formula & system & theory & remark & lower limit of the common logarithm of the Mo(110)-to-SiO$_2$ uptake-rate ratio at 150 °C & lower limit of the common logarithm of the Mo(110)-to-SiO$_2$ uptake-rate ratio at 250 °C & upper bound of log_10(r_Mo(110)/r_SiO$_2$), r = uptake rate, at 150 °C & upper bound of log_10(r_Mo(110)/r_SiO$_2$), r = uptake rate, at 250 °C \\
\hline
clean Mo(110) compared with amorphous SiO$_2$ with an OH density of 4.1 nm⁻² & initial uptake of bis(ethylbenzene)molybdenum after the inhibitor (dimethylamino)trimethylsilane (100 Pa; a full layer wherever it stays), under 10 Pa of precursor & transition-state theory on rev-vdW-DF2//r2SCAN+rVV10 (no better than guessing on published processes) & this method missed its lab check on sticking probabilities; first steps on ideal surfaces, not a film's selectivity; one patch of a glass that a learned potential made; the limits are for a further step that takes 1 s or no time; the slab has a lower form; this approach missed its lab check on selectivity; uptake on Mo(110) is rough; uptake on SiO2 is rough & 31.5 & 25.4 & 41.5 & 36.1 \\